First-principles data

According to DFT (r2SCAN), Mo2WAl (Fm-3m) has a mean atomic volume of 15.4 A^3/atom. At the TASK level, ordered Sn0.125Si0.875 (Cm) ((001) in-plane biaxial strain of +0.8%) shows a calculated VBM–CBM gap of 0.73 eV. At the PET-MAD-S 1.6 (machine-learned potential) level, Ba2CuPdSn6 (Amm2) shows an isotropic aggregate VS of 1.813 km s⁻¹ and a Debye characteristic temperature from elastic data of 201.1 K. According to PET-MAD-S 1.6 (machine-learned potential), Cd4SSeTe2 (I-42m) has an elastic stiffness coefficient c44 of 19.03 GPa, a Poisson's ratio (Hill) of 0.361, a longitudinal wave velocity of the polycrystalline aggregate of 3.370 km s⁻¹, an isotropic aggregate VS of 1.569 km s⁻¹ and a Debye characteristic temperature from elastic data of 167.5 K. At the GFN1-xTB (tight binding) level, ordered Mo0.25W0.75Se3 (R-3) shows a mean atomic volume of 20.7 A^3/atom. According to DFT (PBEsol), NbMo5 (Cmmm) has an incompressibility of 264 GPa. According to DFT (LDA), La2Bi (I4/mmm) has a calculated VBM–CBM gap of 0.00 eV. At the DFT (r2SCAN) level, Ga2AlInN2As2 (Pm) shows a N(E) within ~0.4 eV of EF of 0.022 states/eV per atom, a maximum phonon frequency at Γ (simulation cell) of 652.7 cm-1 and an enthalpy of mixing ΔH_mix from the Pmn21 end members GaAlNAs and GaInNAs of 8.030 meV per atom. According to SOGGA, copper(I) tetrabromoaluminate (I-4) has an elastic stiffness coefficient c33 of 21.30 GPa, an elastic stiffness coefficient c44 of 11.78 GPa, a Poisson's ratio (Hill) of 0.182, a longitudinal wave velocity of the polycrystalline aggregate of 2.142 km s⁻¹, an isotropic aggregate VS of 1.336 km s⁻¹ and a Debye characteristic temperature from elastic data of 143.8 K. According to DFT (LDA), CdZnSSe (R3m) (remark: without LO-TO splitting) has a highest Γ-point phonon frequency of 341 cm-1. At the GLLB-SC level, lead thiosilicate (Ama2) shows a me* of 1.07 m_0. At the hybrid DFT (HSE06) level, BaAlIn3 (I4mm) shows a N(E) within ~0.2 eV of EF of 0.216 states/eV per atom. According to DFT (PBEsol), MgZn2S3 (P31m) has a calculated smallest valence-to-conduction band gap at the same k-point of 2.354 eV. According to DFT (PBEsol), CsKRb2Ag4Te4 (I4mm) (remark: without LO-TO splitting) has a highest Γ-point phonon frequency of 134 cm-1. At the r²SCAN+D4 level, BaSrCu2S2F2 (P4mm) (+1.2% [110]/[001] shear strain) shows a static dielectric constant ε0 of 12.5. At the DFT (r2SCAN) level, Al3InP3As (Pmm2) shows a static dielectric constant ε0 of 10.4.